DFT results

Within r2SCAN, an O atom (bonded to 2 Ga and 1 Zn; 3.57 Å from the defect) at interstitial H (charge -1; as a hydroxyl; nearest metals Zn at 2.5 Å, Ga at 2.7 Å, Zn at 2.7 Å, In at 2.8 Å and Zn at 2.8 Å) in a-InGaZnO4 (remark: not checked against measurements; a learned potential made the glass; metals trap two of the electrons, and in HSE06 such forms are almost never as stable as charge +1; includes a lasting rearrangement of the glass; without the cell's charged background, about 0.2 eV higher per unit of positive charge; with the core hole its sign may differ) is found to have an initial-state O 1s binding-energy shift (relative to its element's mean in the defect-free film) of -0.19 eV and an initial-state O 1s binding-energy shift (relative to the same atom without the defect) of 0.14 eV. Within binary-encounter-Bethe (BEB) theory on Hartree-Fock orbitals with an ωB97M-V threshold, gaseous GeOCl (name: chlorooxogermanium) (remark: not checked against measurements; its ionization threshold is unsure) is found to have a total electron-impact ionization cross section at 12 eV of 0.209 Å², a total electron-impact ionization cross section at 15 eV of 0.934 Å², a total electron-impact ionization cross section at 20 eV of 2.60 Å², a total electron-impact ionization cross section at 30 eV of 4.92 Å², a total electron-impact ionization cross section at 50 eV of 6.79 Å² and a total electron-impact ionization cross section at 70 eV of 7.17 Å². Within transition-state theory on ωB97M-V//r²SCAN+rVV10, the reaction O-H* + Mo(cht)(CO)3 → O-Mo(CO)3(cht·H)* (Mo(cht)(CO)3 = tricarbonyl(cycloheptatriene)molybdenum) at a full inhibitor layer of bis(dimethylamino)dimethylsilane (bound by SiMe2(NMe2)2 + H* → SiC4H12N* + C2H7N; 2.1 per nm²) on a-SiO2 with an OH site density of 4.1 sites/nm² (1.45 nm² cell, gas at 10 Pa) (remark: not checked against measurements; one patch of a glass that a learned potential made; the slab has a lower form; with estimated vibrations) is found to have a log10 of the rate constant of the reaction from the adsorbed state in s⁻¹ (250 °C) of -4.4. V_O defect in the interface region of a-HfO2 on a-In2O3 (1.0 Å into the amorphous HfO2 from interface 1) was studied in TASK (remark: one site in one model; shallow levels aren't counted; a lower structure may be missing), where its stable charge across the gap of amorphous In2O3 equals 2 e. an interstitial B atom beneath the Mo(110) surface (1.8 B atoms/nm², most stable site 2.15 to 4.3 Å deep) was studied in rev-vdW-DF2 (remark: this method missed its lab check on pure metals), where its absorption energy (B taken from gaseous BH3 minus 3/2 H2, negative if exothermic) equals 0.45 eV and its energy relative to B on the surface equals 1.39 eV. the reaction 5 Al(CH3CH(CH2)CH3)3(g) + 2 Ni(CH2CHCH2)2(g) → Ni2Al3(s) + 2 Al(CH3CH(CH2)CH3)2(CH2CHCH2)(g) + 11 CH3C(CH2)CH3(g) + 2 CH3CCH(g) + 13/2 H2(g) was studied in optB88-vdW//rev-vdW-DF2 (remark: this method missed its lab check, putting depositions too far uphill), where its electronic reaction energy equals 6.32 eV, its reaction free energy with each gas at 1 bar (200 °C) equals -5.70 eV, its reaction free energy with each gas at 1 bar (300 °C) equals -7.83 eV and its reaction free energy with each gas at 1 bar (400 °C) equals -9.97 eV. C-doped Σ7 (0001) twist grain boundary in hcp Ru (one solute atom per 1.33 nm²) was studied in r2SCAN (remark: only its sign was checked against measurements), where its Rice-Wang change in the work of separation per solute atom (negative if embrittling) (solute at its most stable site on either fracture surface) equals -0.35 eV and its change in the work of separation per area (solute at its most stable site on either fracture surface) equals -0.04 J/m². A C atom (bonded to 3 H and N; one of 3 alike) of intact adsorbed NMe3 on Al2O3 (amorphous, 7.2 surface OH per nm²) (coverage 0.90 per nm²) was studied in r²SCAN+rVV10 (remark: one small patch, and a learned potential made the glass; the surface is metastable, as it has a lower form), where its shortest bond length C-H equals 1.09 Å, its longest bond length C-H equals 1.10 Å, its bond length C-N equals 1.48 Å and its height above the adsorbate-free surface's top heavy atom equals 0.5 Å. Within r2SCAN, the Σ21 (541)[-111] symmetric tilt grain boundary in bcc W is found to have a shortest W-W distance of 2.49 Å. Within PBE0-D3(BJ)//ωB97X-D3(BJ), the process AlF(g) + e⁻ → Al⁺(g) + F(g) + 2e⁻ (remark: not checked against measurements) is found to have a thermochemical threshold energy at 0 K of 12.79 eV. SiFI_ads → SiF_ads + I_ads on silicon-terminated tetragonal WSi2(112) was studied in rev-vdW-DF2 (remark: not checked against measurements; the surface itself rearranges), where its reaction energy (each species adsorbed separately) equals -0.20 eV. Within r2SCAN, wurtzite AlN with Ca on 8.33% of the cation sites and Hf on 8.33% of the cation sites (stress-free, one quasi-random Al40Ca4Hf4N48 cell) is found to have a longitudinal sound speed along c at open circuit of 8.89 km/s. Within r²SCAN+rVV10, the reaction Ti-O + H2 → Ti-H + H-O of one molecule with one Ti-O bond in amorphous TiO2 (at one 1.82 Å bond picked for a low product, with the attacked Ti bonded to 5 O, and the leaving O to 2 Ti at an angle of 146° to the bond) (remark: this method missed its lab check on reaction energies; a learned potential made the glass; other bonds change too; the search is unsure in glasses with a metal; reducing the cations instead may be far more favourable; the attacked bond doesn't fully break) is found to have a free energy of reaction (each gas at 1 bar, 25 °C) of 1.00 eV, a free energy of reaction (each gas at 1 bar, 400 °C) of 1.51 eV and a free energy of reaction (each gas at 1 bar, 900 °C) of 2.21 eV. The hafnium self-interstitial (Hf_i) in monoclinic HfO2 (P21/c) (charge +1, spin 1/2, about C1 symmetry, nucleus: Hf with 7 O at 2.11 to 2.47 Å and 2 Hf at 2.56 to 2.72 Å, part of the defect and with the most spin) was studied in DD-PBE0 on HSE06 geometries, where its net spin on the atom (in its Voronoi cell) equals 0.344 electrons. Within r²SCAN+rVV10, gallium-doped wurtzite Al0.67Sc0.33N (8.33% of cation sites) ((0001) film at +2% biaxial strain, one quasi-random Al28Sc16Ga4N48 cell) is found to have an effective coordination number of Al of 4.0, a mean bond length of Al of 1.920 Å, an effective coordination number of Sc of 4.1, a mean bond length of Sc of 2.096 Å, an effective coordination number of Ga of 4.0 and a mean bond length of Ga of 1.972 Å. Within HSE06+rVV10 on r²SCAN+rVV10 geometries, one Ru atom on a perfect hexagonal SiO2 bilayer sheet without a substrate (where it lands, in a periodic sheet of 84 atoms) is found to have a highest filled level relative to the vacuum (on the atom's side) of -5.46 eV and a lowest empty level relative to the vacuum (on the atom's side) of -2.78 eV. Within r²SCAN+rVV10, the band of the Si-H stretch of SiH3 bonded to C (mixed with the Si-H stretch of SiH bonded to three C; the lower in wavenumber of 2 such; 2 modes per cell) at the reacting site after the step SiH4(g) → SiH3* + H* (at two bonded surface atoms (bare Si and bare C)) on otherwise hydrogen-terminated 4H-SiC(11-20) surface (1.1 nm² cell) (remark: the product may have lower forms) is found to have a mean length of the stretching bonds of 1.489 Å, a Cartesian force constant between the bond's two atoms (along the bond) of 15.9 eV/Å² and a share of the named motion in the band of 73 %. A surface Co atom (bonded to 7 Si, and to Ti of the adsorbate; 0.4 Å below the adsorbate-free surface's top heavy atom) beside intact adsorbed TiCl4 on uncovered (111) face of CoSi2 with a terminal silicon–cobalt–silicon trilayer (coverage 0.91 per nm²) was studied in r²SCAN on r²SCAN+rVV10 geometries (remark: at best metastable, as a reacted form is lower), where its Bader charge of Co (ground state) equals -1.19 e and its Bader charge of Co (with the core hole, counting its charge) equals -0.91 e. the aqueous Si(OH)2F-OSiH3 + HF2⁻ reaction (Si–O cleavage, SiO2 cluster model) (3 further explicit waters, etchant at 1 mol/L, associative path) was studied in ωB97M-V/SMD//B3LYP-D4 (remark: this method missed its lab check), where its Gibbs energy of the reactant complex relative to the separated reactants (25 °C) equals 9.0 kJ/mol, its Gibbs energy of the first transition state relative to the separated reactants (Si-F forms, 25 °C) equals 25.9 kJ/mol, its Gibbs energy of the intermediate relative to the separated reactants (adduct, 25 °C) equals 3.1 kJ/mol, its Gibbs energy of the second transition state relative to the separated reactants (Si-O breaks and H transfer, 25 °C) equals 36.9 kJ/mol and its Gibbs energy of the product complex relative to the separated reactants (25 °C) equals 9.8 kJ/mol. Within LC-ωPBE-D3(BJ)/SMD//B3LYP-D4 with no outer waters, the aqueous complexation reaction [Ru(H2O)6]3+ + C2H3N = [Ru(C2H3N)(H2O)5]3+ + H2O (ligand, in any protonation state: acetonitrile) (remark: the same calculation in ωB97M-V/SMD missed its lab check; the method's mean absolute error on like measurements is 8.8 log units) is found to have a log10 of the binding constant at 25 °C of 5.8. Within transition-state theory on rev-vdW-DF2//r²SCAN+rVV10, the reaction [C5HF6O2]* + Ru(EtCp)2 → EtCp* + [C5HF6O2]Ru(EtCp) (Ru(EtCp)2 = bis(ethylcyclopentadienyl)ruthenium) at a full inhibitor layer of hexafluoroacetylacetone (enol) (bound by Hhfac + NH2* → C5HO2F6* + NH3; 1.7 per nm²), less one molecule per cell, on amorphous Si3N4 with 4.3 NH2 and 4.3 NH per nm² (1.16 nm² cell, gas at 10 Pa) (remark: not checked against measurements; from a constrained structure, not a true saddle; its edge-sharing tetrahedra may be unusually reactive; one patch of a glass that a learned potential made; the final products' energy is unknown; the slab has a lower form; with estimated vibrations) is found to have a log10 of the net rate per site in s⁻¹, ignoring competing reactions (150 °C) of -55.9, a log10 of the net rate per site in s⁻¹, ignoring competing reactions (250 °C) of -45.5 and a log10 of the net rate per site in s⁻¹, ignoring competing reactions (350 °C) of -38.4. Within PBEsol on r²SCAN geometries, one impact of a neutral 5 eV H atom on Si(100)-(2×1):F with one F per dimer Si atom (incident along the normal, on a line that passes 1.31 Å from Si 2.5 Å below the top and 0.63 Å from Si 3.9 Å below the top, slab at 0 K, at the moment of the greatest force on the projectile) (remark: not checked against measurements; one trajectory, not a mean) is found to have a potential energy (relative to the slab at rest and the projectile far away) of 4.11 eV. Si substituting for Sc at the Σ5 (210)[001] symmetric tilt grain boundary in L12 Al3Sc (one solute atom per 1.12 nm²) was studied in RPBE (remark: not checked against measurements), where its Rice-Wang change in the work of separation per solute atom (negative if embrittling) (solute left where the cleavage finds it) equals -0.26 eV. Within PBEsol (partly with r²SCAN force constants) + T-matrix and Boltzmann transport, a carbon-for-antimony substitution (C_Sb) in AlSb (F-43m) (charge -1, no free-carrier scattering, 1e20 defects/cm³, 300 K, relaxation-time approximation) (remark: the same calculation in r2SCAN missed its lab check on dopants that give free carriers; the defect's scattering is probably a little low) is found to have a phonon frequency (below which 50% of the heat is carried) of 0.94 THz and a phonon mean free path (below which 50% of the heat is carried) of 710 nm.